DFT results

Crystal, Case, Functional, Remark, Result
amorphous TiO2, "reaction Ti-O + HBr → Ti-Br + H-O of one molecule with one Ti-O bond, at one 1.92 Å bond picked for a low transition state, with the attacked Ti bonded to 5 O, and the leaving O to 3 Ti at angles of 101° and 131° to the bond, before the molecule comes", r²SCAN+rVV10, a learned potential made the glass, partial charge of the attacked titanium from Bader analysis 2.27 e; Bader charge of the leaving oxygen -1.22 e
Sb-for-Si substitution at the (Si2O)≡Si• dangling-bond site near HfO2 on Si(001), "0.6 Å into the Si from interface 2, the lower (001) face of Si against HfO2", r2SCAN, one site in one model; not checked against measurements, passivation reaction energy (negative if exothermic) exchanging atoms with rhombohedral Sb and Si (Fermi level at mid-gap of Si) 0.09 eV
zircon-type O4SiZr, Pd interstitial, r²SCAN with HSE06 band edges, a further charge may be stable; a lower state may be missing, highest stable defect charge state 4 e
monoclinic Ga2O3, "O vacancy defect neighboring a substitutional Ti impurity at the Ga site, on the Ga site with 6 O neighbours at a mean 2.00 Å and the O site with 3 Ga neighbours at a mean 1.87 Å, net spin 1 μB at charge +2 and 0 μB at charge +1, in a metastable form at charge +2", r2SCAN, one charge is never the lowest (negative U); the pair isn't bound at some charges; such values missed their lab check, luminescence band width at 0 K for capture of an electron by the defect with charge +2 0.51 eV